Calculated properties

## MeCpRh(CHD) + N2O thermal ALD process for Rh on Rh(111), doses: 10 Pa for 2 s then 100 Pa for 10 s, with 5 s purges, chd: 1,3-cyclohexadiene
a mean-field microkinetic model on r2SCAN+rVV10//rev-vdW-DF2 (worse than guessing on published processes) results
remark: this model missed its lab check; the model has no sink for the precursor's carbon, so any that stays limits growth; the slab's lower magnetic state isn't used; no growth of Rh, with solid C favoured; that may be false, as this functional puts deposition too far uphill
net Rh growth per cycle (100 °C): 0.00 atoms/nm²
net Rh growth per cycle (200 °C): 0.0056 atoms/nm²

## N on O's site near the interface of amorphous Al2O3 on amorphous InGaZnO4, 5.2 Å into the amorphous Al2O3 from interface 2, at a site bonded to 3 Al
TASK results
remark: one site in one model; a metastable level in HSE06; includes a wider rearrangement of the stack; not converged with the cell's size; the same calculation in HSE06 missed its lab check
transition level above valence band of amorphous InGaZnO4 (+2/+1): 1.12 eV
transition level above valence band of amorphous InGaZnO4 (+1/0): 1.06 eV

## InAlP2 [P-4m2], Nb on Al's site
DD-RSH-CAM results
remark: a charge may not be stable
highest stable charge: 2 e

## isolated Mg atom adsorbed on the basal plane of single-layer 1T-ZrS2
transition-state theory on HSE06//r2SCAN+rVV10 with r2SCAN+rVV10's prefactor results
remark: the same calculation in r2SCAN+rVV10 missed its lab check on barriers; the program warned about an electronic state; may depend on the cell and k-mesh
rate per path of hopping in the easiest direction (25 °C): 10 s⁻¹
rate per path of hopping in the easiest direction (100 °C): 2400 s⁻¹
rate per path of hopping in the easiest direction (250 °C): 1.2e+06 s⁻¹
rate per path of hopping in the easiest direction (400 °C): 3.8e+07 s⁻¹

## α-quartz SiO2 [P3221], Mg on Si's site next to a vacancy of O, net spin 0 μB at charge 0 and 1 μB at charge -1, in a metastable form at charge 0
HISS results
remark: it has rearranged away from the named sites; such values missed their lab check
relaxation energy (charge 0, from the geometry of charge -1): 2.57 eV
relaxation energy (charge -1, from the geometry of charge 0): 3.13 eV

## a free-standing (011) film of 8 cation layers cut from non-polar orthorhombic (Pbcn) HfO2, indexed on a 4.9 × 5.7 × 5.2 Å cell, with 3 H2O taken up on each face per 38 Å² cell
r2SCAN+rVV10 results
remark: not checked against measurements
change from the bulk in the spacing between cation layers 1 and 2 (counted from the surface, mean of both faces): -0.9 %
change from the bulk in the spacing between cation layers 2 and 3 (counted from the surface, mean of both faces): 1.0 %
change from the bulk in the spacing between cation layers 3 and 4 (counted from the surface, mean of both faces): 0.4 %
change from the bulk in the spacing between cation layers 4 and 5 (counted from the surface, mean of both faces): -0.4 %

## hydroxylated m-ZrO2(-111) at a bridging OH coverage of 4.5 nm⁻², surface O atom (bonded to H and Zr, and to Si of the adsorbate; 0.1 Å above the adsorbate-free surface's top heavy atom) beside intact adsorbed Si2H6, adsorbed at a surface density of 0.75 × 10¹⁴ per cm²
r2SCAN ΔSCF on r2SCAN+rVV10 geometries results
remark: its lab check passed, but had no case like this; a bond of the surface opens
core-level O 1s binding energy (from the vacuum level of the adsorbate-free surface, calibrated to one measured line): 536.62 eV
core-level O 1s binding-energy shift (relative to the substrate's own line): 1.96 eV
initial-state part of the O 1s shift (relative to the substrate's own line): 0.80 eV
final-state (screening) part of the O 1s shift (relative to the substrate's own line): 1.16 eV

## wurtzite AlN [P63mc], Zr on Al's site next to Zr on Al's site, charge -1, spin 1/2, about Cs symmetry, nucleus: Zr with 5 N at 2.10 to 2.79 Å, part of the defect, 2.79 Å from the atom with the most spin
PBEsol on HSE06 geometries results
remark: hardly checked against measurements for such a metal; much of the isotropic part may be the PAW potential's error; the isotropic part is numerically unsure by about 3 MHz; the orbital term is left out, and may be large; the isotropic part lacks core polarization
isotropic ⁹¹Zr hyperfine coupling a: -1.26 MHz

## reaction IrO(EtCp)* → Ir(EtCp)* + O* on Ir(100)
RPBE//rev-vdW-DF2 results
remark: this method puts whole depositions too far uphill; an adsorbate's ring lies on the surface, and has nearly left its metal
reaction energy (each species adsorbed separately): -0.94 eV

## Ge(111) with one H on every top Ge atom after H→Cl exchange of 0.8 per nm², reaction H(surface) + HCl(g) → Cl(surface) + H2(g), 1.25 nm² slab cell
HSE06//r2SCAN+rVV10 results
remark: r2SCAN+rVV10 missed its lab check on metals
mean reaction energy (from zero up to this coverage): -0.55 eV

## RuCl4 adsorbed on Ru(0001) with a precoverage of 7.9 CO nm⁻², slab cell with a surface area of 1.02 nm²
RPBE//rev-vdW-DF2 results
remark: the same calculation in rev-vdW-DF2 missed its lab check on clean surfaces
adsorption energy (negative if bound): -0.10 eV

## cubic scandium sesquioxide [#206], Be replacing Sc (BeSc), Wyckoff 24d, CN = 6 (O), d_avg = 2.12 Å, μi = μi(elemental phase)
HSE06 results
remark: a hybrid suits this metal reservoir poorly; not checked against measurements
formation energy with Fermi level in mid gap: 5.07 eV
most stable charge with Fermi level in mid gap: -1 e
formation energy with Fermi level at valence band top (charge +3): 3.21 eV
formation energy with Fermi level at valence band top (charge +1): 5.04 eV
formation energy with Fermi level at valence band top (charge -1): 7.93 eV

## SnF4 (bulk) [I4/mmm], etch reaction SnF4(s) + 3 HBr(g) → SnFBr3(g) + 3 HF(g)
rev-vdW-DF2//r2SCAN+rVV10 results
remark: only r2SCAN+rVV10 has a lab check's verdict
overall reaction energy per atom removed: -0.22 eV

## rutile titanium(IV) oxide [#136], Ni replacing Ti (NiTi), charge -2, spin 1, about D2h symmetry, nucleus: O with 2 Ti at 1.86 to 1.87 Å and 1 Ni at 2.05 Å, 2.05 Å from the atom with the most spin, mean of 4 alike
r2SCAN on HSE06 geometries results
remark: in a test radical the isotropic part was over 25% off the all-electron value
isotropic ¹⁷O hyperfine coupling a: -20.1 MHz
axial ¹⁷O hyperfine coupling b (A∥ = a + 2b): -4.25 MHz

## bare TiN(100), ordered monolayer of the thiol C6H5F9S (R-SH → RS* + ½ H2, R = 1H,1H,2H,2H-perfluorohexyl), 3.2 molecules per nm², 2 per cell
optB88-vdW on rev-vdW-DF2 geometries results
remark: not checked against measurements; noisy by about 0.05 eV
work function of the uncoated surface: 3.19 eV

## gas-phase electron-impact dissociative ionization MoCl5(NiPr2) + e⁻ → Cl⁺ + MoCl4(NiPr2) + 2e⁻
PBE0-D3(BJ)//ωB97X-D3(BJ) results
remark: not checked against measurements
thermochemical threshold energy at 0 K: 14.01 eV